At the DFT-r2SCAN level, K2Na3Au5H15 (potassium sodium gold hydride) (space group I4/mmm, #139) shows a magnetization M of 0.00 μB per atom. According to DFT-r2SCAN, Pb3UO6 (lead uranium oxide) (space group Pnma, #62) has an E_form of -2.12 eV/atom. At the DFT-r2SCAN level, Na3AlBi2 (space group Ibam) shows an electronic dielectric constant of 10.63. According to DFT-r2SCAN, Na2SiS3 (space group Cmc21) has a total (electronic + ionic) dielectric constant of 6.3. According to Boltzmann equation in PET-MAD, on a structure that the potential relaxed and DFT didn't, CaZr2I4Cl2 (space group P-3m1) (temperature: 300) has an average lattice thermal conductivity at room temperature from the Boltzmann transport equation with a machine-learned potential of 6.04 W m⁻¹ K⁻¹, a largest eigenvalue of the κl tensor at room temperature (MLIP + BTE) of 8.95 W m⁻¹ K⁻¹, a lattice thermal conductivity along the least conductive direction at room temperature (BTE, machine-learned potential) of 0.22 W m⁻¹ K⁻¹, a κL anisotropy (max/min) at room temperature from the phonon BTE with an ML potential of 39.98, a mean phonon thermal conductivity κph at room temperature for isotopically pure material (Boltzmann transport, machine-learned force field) of 6.10 W m⁻¹ K⁻¹ and an average phonon linewidth-to-frequency ratio at room temperature from the Boltzmann transport equation with a machine-learned interatomic potential of 1.4 %. According to r2SCAN+rVV10, TlCl3 (thallium chloride) (space group I4/mmm, #139) has a mean atomic volume of 28.7 Å³ per atom. At the DFT-r2SCAN level, Mn2AlH (space group I-4m2) shows a maximum magnetic moment on an individual atom of 2.68 μB, a magnetisation μ0M of 0.00 T, a magnitude of the spin polarisation of the Fermi-level density of states of 0.0 % and an energetic preference for ferromagnetism over the lowest-lying alternative ordering of -28 meV per magnetic atom. Measurements on AlP (F-43m) find a band gap of 2.45 eV (300 K, indirect). According to r2SCAN+rVV10, zinc-blende AlP (space group F-43m) has a calculated bandgap energy of 1.87 eV.